Calculated properties

[LDA on r²SCAN+rVV10 geometries] t-HfO2 (110) slab in vacuum (P42/nmc, 6 cation layers), hkl in the 3.6 × 3.6 × 5.2 Å cell setting, 2 HF/26 Å² adsorbed on each face (remark: not checked against measurements; it may have no barrier to the lower form; only metastable): surface energy (mean of both faces, relative to the crystal and free HF at 0 K) = -1.26 J m-2, ΔE vs. bulk m-phase (P21/c) and free HF at 0 K = -226.9 meV per cation
[LDA on r²SCAN+rVV10 geometries] t-ZrO2 (112) slab in vacuum (P42/nmc, 8 cation layers), indexed to lattice parameters 3.6, 3.6 and 5.2 Å, peroxo groups on both faces, from 1 added O per 37 Å² cell on each (remark: not checked against measurements): surface energy (mean of both faces, relative to the crystal and free O2 at 0 K) = 1.47 J m-2, ΔE vs. bulk m-phase (P21/c) and free O2 at 0 K = 477.9 meV per cation, total energy of the corresponding bulk phase relative to the bulk m-phase (P21/c) = 54.7 meV per cation, ΔE per O added as peroxide (from bare film + O2, ΔE < 0 favourable) = -0.764 eV, abs(E_vac(top face) − E_vac(bottom face)) = 0.00 eV
[r²SCAN+rVV10] t-Hf0.5Zr0.5O2 (100) slab in vacuum (P42/nmc, 8 cation layers), indexed using lattice parameters 3.6, 3.6 and 5.2 Å, alternating planes of hafnium and zirconium, uptake of 5 H2O per 37 Å² cell on each face (remark: this method missed its lab check): surface energy (mean of both faces, relative to the crystal and free H2O at 0 K) = -0.80 J m-2